Formula & Space group & Case & Method & Result \\
\hline
CuP$_2$U & #139 & As dopant on a P site (AsP) (4-fold site), dopant: As, 12.5% & hybrid DFT (HSE06) & mean density of states in a window of roughly ±0.4 eV centred on E$_F$ 0.332 states/eV per atom; DOS spin polarization near E$_F$ 47.51 %; M$_{tot}$ per cell 8.703 μ_B; maximum atom-resolved spin moment 1.971 μ_B \\
AuAg2 & I4/mmm & neutral Ag-on-Au antisite, 27-atom cell & DFT (LDA) & mean density of states in a window of roughly ±0.4 eV centred on E$_F$ 0.276 states/eV per atom \\
AgAu$_2$CsSe$_2$ & #12 & neutral vacant Ag site (VAg), pure-element reservoirs, 36-atom supercell & DFT-PBEsol & E$_f$ 0.89 eV \\
CsHSe & R3m & - & DFT (r2SCAN) & bulk modulus B$_0$ 10 GPa \\